Calculations on cerium replacing gallium (Ce_Ga) in CuAu-ordered GaAlAs2 [#115] (ordered alloy, chemical potentials referenced to the elemental phases) with rev-vdW-DF2 with HSE06 band edges (remark: not checked against measurements) yield a defect formation enthalpy with the Fermi energy at midgap of 0.76 eV and a most stable charge state with the Fermi level at midgap of 0.00 e.